Simulation summary

w-aluminum nitride, interstitial Mo atom, direction-averaged value for charge-neutral defects
functional: r2SCAN + T-matrix and Boltzmann transport
remark: this method missed its lab check
threshold defect concentration (lowering the lattice thermal conductivity at 300 K by 10%): 3.8e+18 cm⁻³
threshold defect concentration (lowering the lattice thermal conductivity at 300 K by 50%): 4.6e+19 cm⁻³